Computed values

When W on In's site next to a vacancy of Ga in InGaZnO4 (space group P2/m) (Ga and Zn ordered in rows, charge +1, spin 1/2, on the In site with 6 O at a mean 2.19 Å, about C1 symmetry, nucleus: W with 7 O at 1.79 to 2.41 Å, part of the defect, 4.52 Å from the atom with the most spin) is calculated with PBEsol on HSE06 geometries (remark: not fully relaxed), the net spin within the atom's Voronoi cell is 0.000 electrons.
When the band of the C-H stretch of CH3 bonded to N (2 modes per cell) at the reacting site before the step O-H* + O-SiMe2(NMe2)* → (O)2SiMe2* + HNMe2 (earlier: SiMe2(NMe2)2 binds at O-H and loses NMe2 as HNMe2) on amorphous SiO₂ with 4.1 OH/nm² (A_cell = 1.5 nm²) is calculated with rev-vdW-DF2 (remark: not checked against measurements; one small patch, and a learned potential made the glass), the surface-normal component of the infrared intensity per cell is 6.4 km/mol.
When Mo2N (space group I41/amd) (r2SCAN structure) is calculated with r2SCAN + Boltzmann transport with a constant mean free path (remark: this method missed its lab check; the lattice has imaginary phonons at 295 K in one or more functionals), the Hall carrier density at 295 K from the absolute value of the average Hall coefficient is 4.18 ×10²² cm⁻³ and the Hall mobility per nm of mean free path at 295 K is 1.83 cm²/(V s).
When a 4-atom Sn cluster on bare Si(100), with buckled dimers (p(2×2)) (unreacted with the surface) is calculated with PBEsol (remark: the same calculation in r2SCAN+rVV10 missed its lab check; the flat form isn't level), the energy of the heaped or upright form less the flat-lying form is 0.93 eV.
When the reaction Ru(C6H6)(chd)* → Ru(cyclo[CH2CHCHCHCHCH])(C6H6)* + H* on Ru(0001) precovered with 5.0 O per nm² (1.59 nm² cell, chd: 1,3-cyclohexadiene) is calculated with RPBE//rev-vdW-DF2 (remark: any barrier to entering the layer is left out), the Ea,app (from the gas-phase reactant) is 1.59 eV.
We ran LAK on r2SCAN geometries on a Zn atom (bonded to 5 O; 3.81 Å from the defect) at an O vacancy holding one H (charge +1; as H on metal; the missing O was bonded to 1 In, 1 Ga and 2 Zn; nearest metals Ga at 1.9 Å, Zn at 2.0 Å, Zn at 2.4 Å, In at 2.8 Å and Zn at 3.6 Å) in amorphous In-Ga-Zn-O (In:Ga:Zn = 1:3:6) (remark: such values missed their lab check; a learned potential made the glass; the sign means little, as η is near 1) and found that its nuclear quadrupole coupling constant C_Q of ⁶⁷Zn is 8.3 MHz.
We ran HSE06 on germanium incorporated on the nitrogen sublattice in beta-Si₃N₄ (lowest formation energy configuration for each q) (remark: not checked against measurements) and found that its algebraically smallest eigenvalue of Pij, the elastic dipole tensor, in the -1 charge state with EF at the valence-band edge (positive if the crystal expands) is 3.8 eV, its middle eigenvalue of the elastic dipole tensor, charge state -1, EF at the valence band maximum (positive for lattice expansion) is 24.3 eV and its largest principal value of the elastic dipole tensor in charge state -1 with the Fermi level at the VBM (positive for lattice expansion) is 32.1 eV.
We ran r²SCAN on H segregant at the Σ3 (112)[11̄0] STGB in bcc Mo (areal solute density 1/0.73 nm⁻²) (remark: this method missed its lab check) and found that its min E_seg vs. interstitial solute in bulk Mo (E_seg < 0: segregation favored) is -0.56 eV.